First-principles data

compound & case & method & shortest C-Rh distance (adsorbate C, surface Rh) [Å] & longest C–H bond in the adsorbed species [Å] & r(C–C) within the adsorbate [Å] & C-O bond length of the adsorbed species [Å] & O-H bond length of the adsorbed species [Å] \\
\hline
adsorbed CH$_{2}$CH$_{2}$OH on Rh(111) with preadsorbed CH$_{2}$CHCH$_{2}$ at 3.0 per nm² & surface cell area 1.01 nm² & rev-vdW-DF2 & 2.12 & 1.12 & 1.52 & 1.43 & 0.99 \\